Simulation summary

## W2MoTe2SSe3, sheet
DFT (PBEsol) results
mixing enthalpy ΔH_mix with respect to W2MoS3Se3 and W2MoTe3Se3 in the same 2D structure: 2.988 meV/atom